[r2SCAN+rVV10 with HSE06 band edges] film of MgAu(111) on ZrCl2(0001) (remark: this method failed a lab check: a barrier's change between two metals on one substrate): electron barrier = 0.967 eV, hole barrier = 0.401 eV
[HSE06 with r2SCAN's spin-orbit shift] MoSTe on MoSi2N4: calculated lower sheet's gap = 2.40 eV, calculated upper sheet's gap = 1.49 eV
[r²SCAN] Hf3Pd2In3 in P-62m: volume = 20.0 Å³ per atom
[r²SCAN] C54 TiGe2 in Fddd: energy of formation = -0.40 eV per atom
[HSE06 + SOC] junction between InAsP (P fraction 0.625) and InGaP (In fraction 0.9375) grown on InP(001): electron barrier from the first layer into the second = 0.174 eV, hole barrier from the first layer into the second = 0.235 eV, calculated first layer's gap = 0.956 eV, calculated second layer's gap = 1.36 eV
[r2SCAN+rVV10 with HSE06 band edges] film of Ti3AlC2(0001) on Y2MoO6(010) (remark: this method failed a lab check: a barrier's change between two metals on one substrate): electron barrier = 0.334 eV, hole barrier = 3.00 eV
[r2SCAN+rVV10] ScS(100) deposited on YScO3(100) (remark: this method failed a lab check: work of separation): work of separation = 1.22 J/m²
[r2SCAN+rVV10 with HSE06 band edges] KErTe2(10-14) covered by Ca3SnO(110) (remark: 4f levels left out): valence offset (film less substrate) = 2.15 eV, conduction offset (film less substrate) = 0.741 eV
[r2SCAN+rVV10] FeCo(110) deposited on AuBr(001) (remark: this method failed a lab check: work of separation): work of separation = 0.773 J/m²
[r2SCAN+rVV10] ScSe(100) deposited on Sr2PdO3(101): shortest distance across = 1.88 Å, interface dipole = 1.51 eV
[r2SCAN+rVV10] F-43m CdSe(110) on P63/mmc MoS2(0001), fit 2: work of separation = 0.226 J/m², shortest distance across = 3.23 Å, interface dipole = 0.00777 eV
[r2SCAN+rVV10] cubic GaN(100) deposited on KMgF3(100), coincidence cell 2: work of separation = 0.987 J/m², shortest distance across = 1.88 Å, interface dipole = -0.445 eV
[r2SCAN+rVV10] InSb(110) deposited on AlGaAs2(112) [zincblende (110)]: work of separation = 0.644 J/m², shortest distance across = 2.64 Å, interface dipole = -0.290 eV
[HSE06] BaSiS3 in P21/c, #14: least vertical distance from the electrons' band to the next, near its edge, in HSE06, up to 5 eV = 0.01 eV
[r2SCAN+rVV10] cubic TaN(100) deposited on hexagonal La(0001): work of separation = 2.41 J/m², shortest distance across = 2.54 Å, contact potential = -0.426 eV
[r2SCAN+rVV10 with HSE06 band edges] tetragonal GeO2(100) covered by SrS2(001), coincidence cell 2: valence offset (film less substrate) = 2.22 eV, conduction offset (film less substrate) = 0.848 eV
[r2SCAN+rVV10] TaB2(0001) deposited on SrO(100): shortest distance across = 2.05 Å, interface dipole = 4.59 eV
[r2SCAN+rVV10] BaO(100) deposited on BaCu2O2(001): work of separation = 1.61 J/m², shortest distance across = 1.88 Å, interface dipole = -0.915 eV
[r2SCAN+rVV10 with HSE06 band edges] LaScO3(001) covered by PbZrO3(100): valence offset (film less substrate) = 1.91 eV, conduction offset (film less substrate) = -0.399 eV
[r2SCAN+rVV10 with HSE06 band edges] film of Cd(0001) on MgO(100) (remark: this method failed a lab check: a barrier's change between two metals on one substrate): electron barrier = 3.51 eV, hole barrier = 3.18 eV
[r2SCAN+rVV10 with HSE06 band edges] AlGaN2(010) [wurtzite (10-10)] covered by V2O5(001): valence offset (film less substrate) = -1.57 eV, conduction offset (film less substrate) = -3.13 eV
[r2SCAN+rVV10] Au(111) deposited on Y2O3(110): shortest distance across = 2.27 Å, interface dipole = 1.57 eV
[r2SCAN+rVV10 with HSE06 band edges] PtSSe/GaS van der Waals heterostructure: electron barrier from the lower sheet into the upper = -0.345 eV
[r2SCAN+rVV10] LiCl(100) deposited on BeSe(100): work of separation = 0.602 J/m², shortest distance across = 2.12 Å, interface dipole = -1.86 eV